First-principles data

wurtzite ZnO (P63mc), Na on Zn's site next to a vacancy of O, charge 0, spin 1/2, about Cs symmetry by HSE06 (remark: this charge is never the stable one) => total sodium spin population 0.09 electrons, total oxygen spin population 0.32 electrons, total zinc spin population 0.59 electrons